r²SCAN+rVV10 predicts that orthorhombic La6As4P (space group Cmcm) has a net magnetization of 0.029 T and a Fermi-level spin polarization of -2 %.